{"compound": "(310) tetragonal TiTaO4 surface", "space_group": "No. 109", "system": "outermost layer 2 O, subsurface 2 O, TiTa and 2 O, from the bulk band edges", "method": "r²SCAN+U", "ionization potential (IP) [eV]": 5.2}
{"compound": "monoclinic Ba5Bi2O9(O2)", "space_group": "No. 5", "system": "(001) surface, outermost layer a half-occupied layer of O, subsurface Ba, O and O, from the bulk band edges", "method": "HSE06", "ionization potential (IP) [eV]": 4.0}